First-principles data

Compound, System, Theory, Remark, "Initial-state contribution to the gallium 1s binding-energy shift, averaged over the 20 atoms bonded to 4 O and referenced to the average of all gallium atoms [eV]", "Initial-state contribution to the gallium 1s binding-energy shift, averaged over the 16 atoms bonded to 5 O and referenced to the average of all gallium atoms [eV]"
amorphous In-Ga-Zn oxide (In:Ga:Zn = 1:2:1), "36 Ga atoms, defect-free, quenched sample 7", r2SCAN, not checked against measurements; a learned potential made the glass, 0.00, 0.01